r²SCAN+U+rVV10 run on CsScVI₆ in P312 finished: average QTAIM charge of Cs = 0.85 e, average QTAIM charge of Sc = 1.82 e, average QTAIM charge of V = 1.24 e, average QTAIM charge of I = -0.65 e
r²SCAN run on Rb₄Tc₆S₁₃ in C2/c finished: average QTAIM charge of Rb = 0.84 e, average QTAIM charge of Tc = 0.92 e, average QTAIM charge of S = -0.68 e
r²SCAN run on LaCo₂In₅ in Immm finished: average QTAIM charge of La = 1.51 e, average QTAIM charge of Co = -0.52 e, average QTAIM charge of In = -0.09 e
r²SCAN run on Sm₂PdGa₁₂ in P4/nbm finished: average QTAIM charge of Sm = 1.48 e, average QTAIM charge of Pd = -0.97 e, average QTAIM charge of Ga = -0.17 e
r²SCAN run on K₂PbZr₃O₈ in R3m finished: average QTAIM charge of K = 0.85 e, average QTAIM charge of Pb = 1.27 e, average QTAIM charge of Zr = 2.62 e, average QTAIM charge of O = -1.35 e
r²SCAN run on SrPdAl in Pnma finished: average QTAIM charge of Sr = 1.30 e, average QTAIM charge of Pd = -2.09 e, average QTAIM charge of Al = 0.79 e
r²SCAN run on PuNi3-type GdCo₃ finished: average QTAIM charge of Gd = 1.33 e, average QTAIM charge of Co = -0.44 e
r²SCAN+rVV10 run on CaPu₂I₆ in C2/m finished: average QTAIM charge of Ca = 1.50 e, average QTAIM charge of Pu = 1.42 e, average QTAIM charge of I = -0.72 e
r²SCAN+rVV10 run on ordered AlSb₀.₅P₀.₅ in P4̄m2 finished: average QTAIM charge of Al = 2.02 e, average QTAIM charge of Sb = -1.89 e, average QTAIM charge of P = -2.14 e
r²SCAN run on PuBe₁₃ in Fm3̄c finished: average QTAIM charge of Pu = 1.21 e, average QTAIM charge of Be = -0.09 e
r²SCAN run on YSc₅In₃ in P6₃/mcm finished: average QTAIM charge of Y = 1.20 e, average QTAIM charge of Sc = 1.23 e, average QTAIM charge of In = -2.44 e
r²SCAN run on PbAu₂F₈ in I422 finished: average QTAIM charge of Pb = 1.70 e, average QTAIM charge of Au = 1.55 e, average QTAIM charge of F = -0.60 e
r²SCAN run on Cu₂C₅NH₄SCl in Pc finished: average QTAIM charge of N = -1.32 e, average QTAIM charge of H = 0.08 e, average QTAIM charge of Cu = 0.58 e, average QTAIM charge of C = 0.17 e, average QTAIM charge of S = -0.37 e, average QTAIM charge of Cl = -0.66 e
r²SCAN+U run on CaTiTa(PO₄)₃ in R3c finished: average QTAIM charge of Ca = 1.67 e, average QTAIM charge of Ti = 2.18 e, average QTAIM charge of Ta = 2.73 e, average QTAIM charge of P = 3.90 e, average QTAIM charge of O = -1.52 e
r²SCAN run on Y₂Ir₄Ga₃Al in P4̄m2 finished: average QTAIM charge of Y = 1.86 e, average QTAIM charge of Ir = -1.72 e, average QTAIM charge of Ga = 0.41 e, average QTAIM charge of Al = 1.92 e
r²SCAN run on ScAu₄Si₂ in Cmmm finished: average QTAIM charge of Sc = 1.68 e, average QTAIM charge of Au = -0.70 e, average QTAIM charge of Si = 0.56 e
r²SCAN run on Sc5Ga in Cmmm finished: average QTAIM charge of Ga = -2.36 e
r²SCAN run on Ra₄CmIr₃O₁₂ in C2/m finished: average QTAIM charge of Ra = 1.66 e, ⟨q_Bader⟩(Cm) = 2.09 e, average QTAIM charge of Ir = 1.72 e, average QTAIM charge of O = -1.16 e
r²SCAN run on Ti₃Ni₄Bi₄ in I4̄2m finished: average QTAIM charge of Ti = 1.36 e, average QTAIM charge of Ni = -0.74 e, average QTAIM charge of Bi = -0.28 e
r²SCAN run on AgZnAl₂ in P4mm finished: average QTAIM charge of Ag = -0.47 e, average QTAIM charge of Zn = -0.18 e, average QTAIM charge of Al = 0.32 e
r²SCAN run on RbCu₃O₂ in P3̄m1 finished: average QTAIM charge of Rb = 0.85 e, average QTAIM charge of Cu = 0.46 e, average QTAIM charge of O = -1.11 e
r²SCAN+rVV10 run on Rb₃CaSn₂Br₉ in P3̄m1 finished: average QTAIM charge of Rb = 0.91 e, average QTAIM charge of Ca = 1.53 e, average QTAIM charge of Sn = 1.21 e, average QTAIM charge of Br = -0.74 e
r²SCAN run on Sr₂Pt₃InSi₄ in P4̄m2 finished: average QTAIM charge of Sr = 1.38 e, average QTAIM charge of Pt = -1.63 e, average QTAIM charge of In = 0.37 e, average QTAIM charge of Si = 0.44 e
r²SCAN run on SrZn2Ga3 in P6/mmm finished: average QTAIM charge of Sr = 1.35 e, average QTAIM charge of Zn = -0.13 e, average QTAIM charge of Ga = -0.37 e
r²SCAN+rVV10 run on rock salt TmSb finished: average QTAIM charge of Tm = 1.67 e, average QTAIM charge of Sb = -1.67 e
r²SCAN run on Sc₄FeZn in C2/c finished: average QTAIM charge of Sc = 1.14 e, average QTAIM charge of Fe = -2.36 e, average QTAIM charge of Zn = -2.20 e
r²SCAN+rVV10 run on Na2LiSnBr6 in R3 finished: average QTAIM charge of Na = 0.87 e, average QTAIM charge of Li = 0.91 e, average QTAIM charge of Sn = 1.43 e, average QTAIM charge of Br = -0.68 e
r²SCAN run on Y2TaRu3 in Cmmm finished: average QTAIM charge of Y = 1.53 e, average QTAIM charge of Ta = 1.22 e, average QTAIM charge of Ru = -1.42 e
r²SCAN+rVV10 run on RuBi4Cl2 in I4/m finished: average QTAIM charge of Ru = -0.58 e, average QTAIM charge of Bi = 0.48 e, average QTAIM charge of Cl = -0.67 e
r²SCAN run on LaCuIn₄ in Cmcm finished: average QTAIM charge of La = 1.36 e, average QTAIM charge of Cu = -0.50 e, average QTAIM charge of In = -0.22 e
r²SCAN run on Mn2RhAuN in P4/mmm finished: average QTAIM charge of Mn = 1.09 e, average QTAIM charge of Rh = 0.13 e, average QTAIM charge of Au = -0.87 e, average QTAIM charge of N = -1.44 e
r²SCAN run on Hf₂PtAl₃ in P6₃/mmc finished: average QTAIM charge of Hf = 1.14 e, average QTAIM charge of Pt = -3.91 e, average QTAIM charge of Al = 0.55 e